Computed values

| compound | case | method | remark | migration barrier [eV] |
|---|---|---|---|---|
| zincblende Si0.5Ge0.5 | migration of the Cr interstitial, an ordered alloy, path: the lowest for long-range travel, charge +1 | r²SCAN | not checked against measurements | 0.62 |